DFT results

1. triclinic Co4Pd5PtNi2 (P1, No. 1), 25% unlike-species pairs, P1 ordering: r2SCAN+rVV10 (remark: doubtful: it includes the strain energy of another functional's geometry) total energy with respect to the P1 configuration with 40% unlike-atom pairs -10.36 meV per atom